{"compound": "BN", "space_group": "F-43m, No. 216", "system": "As_N defect, electrically neutral", "method": "GGA-PBEsol", "As self-force constant (same in all directions) [eV/Å²]": 48.7}
{"compound": "calcium-doped ZrO₂ in the polar Pca2_1 phase, Ca on 3.12% of cation sites with compensating V_O on 1.56% of O sites", "system": "biaxially strained (-2%) (111) film, one Zr₃₁CaO₆₃ special quasi-random supercell, monodomain state, direction 1 the long axis and direction 3 the polar axis, with P measured from fluorite", "method": "r2SCAN meta-GGA", "remark": "not checked against measurements", "stiffness tensor element c44 [GPa]": 84, "stiffness tensor element c55 [GPa]": 81, "stiffness tensor element c66 [GPa]": 116}
{"compound": "Mo((CH₃)₃CN)(N(CH₃)₂)* → Mo(N(CH₃)₂)* + (CH₃)₃CN* on the Mo(321) surface", "method": "harmonic transition-state theory on r2SCAN+rVV10//rev-vdW-DF2", "remark": "the same calculation in rev-vdW-DF2 missed its lab check on barriers", "log10 of the reverse reaction rate per site in s⁻¹ at unit coverages and 300 °C": 6.7}
{"compound": "gas-phase abstraction pathway from RhCl(PF₃)₂ + H to Rh(PF₃)₂ + HCl", "method": "transition-state theory with Eckart tunneling on PW6B95-D3(BJ)//ωB97X-D3(BJ)", "remark": "not checked against measurements; in ωB97M-V at 300 °C it's limited by collisions, so only an upper bound; part of the path wasn't followed, so the barrier may be higher; overstated, as the saddle lies below the reactants", "log10 k_HPL at 100 °C (k in cm³/molecule/s)": -8.7, "log10 k_HPL at 200 °C (k in cm³/molecule/s)": -8.6, "log10 k_HPL at 300 °C (k in cm³/molecule/s)": -8.6, "log10 k_HPL at 400 °C (k in cm³/molecule/s)": -8.5}
{"compound": "Pca2_1 Hf₀.₅Zr₀.₅O₂ (111) slab in vacuum (8 cation layers)", "system": "P ∥ c, alternating Hf/Zr planes, 1 × (OH⁻ on the P+ face, H⁺ on the P− face) adsorbed per 45 Å²", "method": "r2SCAN+rVV10", "remark": "not checked against measurements", "bulk-referenced out-of-plane strain between cation planes 1 and 2 (labeled from the face with positive bound polarization charge) [%]": 0.4, "bulk-referenced out-of-plane strain between cation planes 2 and 3 (labeled from the face with positive bound polarization charge) [%]": -0.3, "bulk-referenced out-of-plane strain between cation planes 3 and 4 (labeled from the face with positive bound polarization charge) [%]": -0.1, "bulk-referenced out-of-plane strain between cation planes 4 and 5 (labeled from the face with positive bound polarization charge) [%]": -0.1, "bulk-referenced out-of-plane strain between cation planes 5 and 6 (labeled from the face with positive bound polarization charge) [%]": -0.1, "bulk-referenced out-of-plane strain between cation planes 6 and 7 (labeled from the face with positive bound polarization charge) [%]": 0.1}
{"compound": "gas-phase dissociation SiCl3(dmae)⁻ → SiCl3 + dmae⁻", "system": "dmae: 2-dimethylaminoethoxo", "method": "ωB97M-V//ωB97X-D3(BJ)", "remark": "not checked against measurements", "dissociation energy (T = 0 K) [eV]": 3.65}
{"compound": "alpha-cristobalite SiO₂ (101) surface carrying 4.9 × 10¹⁴ single silanols/cm²", "system": "band of the antisymmetric Si-O stretch of O bonded to two Si (one mode per cell) at the reacting site after the step O-H* + Si(nPr)Cl3 → O-Si(nPr)Cl2* + HCl, cell area 1.6 nm²", "method": "rev-vdW-DF2", "remark": "the product may have lower forms", "average length of the bonds undergoing the stretching vibration [Å]": 1.635}
{"compound": "reaction cyclo[CCCHCHCHCH]* → CHCHCHCCCH* on Si-terminated hexagonal MoSi2(10-11)", "method": "harmonic transition-state theory on r2SCAN+rVV10//rev-vdW-DF2", "remark": "the same calculation in rev-vdW-DF2 missed its lab check on barriers", "log10 of the rate constant of the forward reaction in s⁻¹ at 200 °C": -7.2, "log10 of the rate constant of the forward reaction in s⁻¹ at 300 °C": -3.8, "log10 of the rate constant of the forward reaction in s⁻¹ at 400 °C": -1.3, "log10 of the reverse rate coefficient in s⁻¹ at 300 °C": 2.4}